TiMo3Si2C6 (space group P3m1) by r2SCAN+rVV10 => density of states within about 0.4 eV of the Fermi level 0.416 states/eV per atom
Ba2AgO2F (space group R-3m) by PBEsol+D3 => mean electron mass 0.85 m_e
CdHg₄Se₅ (space group No. 82) by PBEsol => lowest optical phonon at the zone centre (negative if imaginary) 24.18 cm⁻¹
La₃P₂Se (space group No. 12) by r2SCAN+SOC => volume 28.0 Å³/atom
Sr₂WMoO₈ (space group No. 82) by vdW-DF-cx+U => volume 14.5 Å³/atom
ZrGa₂Si (space group No. 123) by LDA (remark: without LO-TO splitting) => top optical phonon 311 cm-1
manganese mononitride (space group No. 139) by HSE03 => calculated band gap 0.00 eV
LiFeHf₂O₆ (space group No. 146), same cell size and shape as LiFeTi₂O₆ by HSE06 => lowest optical phonon at the zone centre (negative if imaginary) 140.1 cm⁻¹
Al₆N₅P (space group No. 157) by r²SCAN => mean electron mass 0.31 m_e
BeCdZnTe₂Se (space group No. 5) by r²SCAN => density 5.449 g/cm³, mean distance to the nearest neighbour 2.480 Å, lattice constant a 5.898 Å, lattice constant b 18.25 Å, lattice constant c 5.899 Å, β of the conventional cell 90.33 °
ScBr₂Cl (space group No. 12) by LDA => hole mass (harmonic mean over directions) 0.997 m_e, highest zone-centre vibration of the computed cell 337.3 cm⁻¹
GaAl4P5 (space group I-4), -0.5% biaxial strain in the (110) plane by r²SCAN => static permittivity 9.8
BaZn2AlSn (space group I4mm) by SevenNet-0 (machine-learned potential) (remark: doubtful: it relaxed to a cell whose proportions differ from the given one's by over 8%) => elastic constant C44 9.30 GPa, Poisson's ratio (Hill average) 0.377, longitudinal speed of sound in a polycrystal 3.058 km/s, transverse speed of sound in a polycrystal 1.360 km/s, elastic Debye temperature 156.8 K
Mg₆GeO₈ (space group No. 225) by r²SCAN => volume 9.8 Å³/atom
cesium hexafluorohafnate (space group No. 164) by PBEsol (remark: without LO-TO splitting) => top optical phonon 571 cm-1
NaCl-type yttrium antimonide by HSE06 => calculated band gap 0.00 eV
La₂AsS (space group No. 123) by AM05 => density of states within about 0.2 eV of the Fermi level 0.415 states/eV per atom, mean Fermi velocity 6.132 10⁵ m/s
CsCl-type ZnY by PET-OMAD-S (machine-learned potential) (remark: without LO-TO splitting) => top optical phonon 148 cm-1
coloradoite (mercury telluride), under uniaxial strain of -1% in the [110] direction by PBEsol+D3(BJ) => energy relative to the unstrained cell 0.364 meV/atom, uniaxial stress, positive in tension -0.363 GPa
AlTaPt₂ (space group No. 25) by optB88-vdW => calculated band gap 0.00 eV
Ca₂HgNBi (space group No. 123) by rVV10 => volume 23.1 Å³/atom
Ge₅Si₂C (space group No. 156), under uniaxial strain of -1.5% in the [112̄0] direction by PBEsol => lowest optical phonon at the zone centre (negative if imaginary) 57.12 cm⁻¹
Mg₃ZnSi₂S₈ (space group No. 166) by r²SCAN => density 2.886 g/cm³, mean distance to the nearest neighbour 2.271 Å, lattice constant a 7.149 Å, lattice constant c 17.59 Å, mean distance from Mg to its 6 nearest neighbours 2.555 Å, mean distance from Zn to its 6 nearest neighbours 2.531 Å
Cd₃STe₂ (space group No. 156) by PBEsol => energy of formation -0.43 eV/atom